Computed values

* monoclinic Rb2UTe2Se (#12): r2SCAN+rVV10 distance to the next valence band of its spin 0.03 eV
* Sc2Au4Zn5 (Fmmm): r²SCAN bulk modulus 111 GPa
* tetragonal Mg4Pd3Sn8 (#115): r²SCAN width of hyperbolic range 0.00 eV, mean interband ε2 from 800 to 2500 nm 56
* Sc3Au4Ga2 (C2/m): r²SCAN interband ε2 (0.5 eV) 73, interband ε2 (0.75 eV) 44, interband ε2 (1 eV) 26, interband ε2 (1.25 eV) 20, interband ε2 (1.5 eV) 17, interband ε2 (2 eV) 14
* orthorhombic Zr3Ga4 (#63): r²SCAN reflectance (450 nm) 45 %, reflectance (550 nm) 48 %, reflectance (633 nm) 50 %, reflectance (650 nm) 50 %
* cubic La4AlGe (#216): r²SCAN mean Bader basin volume (La) 30.6 Å³, mean Bader basin volume (Al) 32.5 Å³, mean Bader basin volume (Ge) 34.2 Å³
* monoclinic LaFeGa (#12): r²SCAN elastic constant (C44) 32.2 GPa, elastic constant (C55) 24.0 GPa, elastic constant (C66) 50.6 GPa, elastic constant (C15) 18.3 GPa, elastic constant (C25) 10.9 GPa, elastic constant (C35) -18.2 GPa
* Na3Ag3CuCl8 (C2/m): r²SCAN volume 22.7 Å³/atom